Crystal, Space group, System, Functional, Result
Br1 Cl1 O2 Sr2 Zn1, "I4mm, no. 107", -, r2SCAN, minimum optical phonon frequency ω_min at the Γ point (imaginary modes negative) 82.11 cm-1; average high-frequency dielectric constant 3.608; direction-averaged n(0) 1.899; optical anisotropy Δn (n_e − n_o) -0.006
Cl1 F2 Rb1, "C2/m, no. 12", -, PET-MAD-S 1.6+D3(BJ) (machine-learned potential), minimum optical phonon frequency ω_min at the Γ point (imaginary modes negative) 104.6 cm-1
Ga2Al2N3As, Cm, -, PBEsol, minimum optical phonon frequency ω_min at the Γ point (imaginary modes negative) 92.56 cm-1
wolframite-type ScTaO4, P2/c, -1% uniaxial strain along [100], r2SCAN+D3(BJ), minimum optical phonon frequency ω_min at the Γ point (imaginary modes negative) 117.1 cm-1; average high-frequency dielectric constant 4.664; direction-averaged n(0) 2.160
K2TlAsCl6, R3, +0.8% biaxial strain in the (11-20) plane, PBEsol, minimum optical phonon frequency ω_min at the Γ point (imaginary modes negative) 47.03 cm-1
Zn7S2Se2Te3, R3m, -, r2SCAN, minimum optical phonon frequency ω_min at the Γ point (imaginary modes negative) 26.50 cm-1; mean phonon thermal conductivity κ_ph at a temperature of 300 K 8.101 W/m-K; κ_lat ⊥ c at 300 K 8.643 W/m-K; κ_L along the c axis at 300 K 7.017 W/m-K; mean κ_lat of the monoisotopic crystal at T = 300 K 8.341 W/m-K
Cu1 Ir1 Sr1 Zn1, "R3m, no. 160", -, PBEsol, minimum optical phonon frequency ω_min at the Γ point (imaginary modes negative) 64.28 cm-1; phonon contribution to the basal-plane electrical resistivity at 300 K 14.24 μΩ·cm; c-axis ρ_e-ph at 300 K 50.71 μΩ·cm; electron-phonon coupling constant λ 0.234; electronic mean free path at T = 300 K 9.869 nm
Ag1 Cu1 Zn4, "P4/mmm, no. 123", -, HSE06, minimum optical phonon frequency ω_min at the Γ point (imaginary modes negative) 86.57 cm-1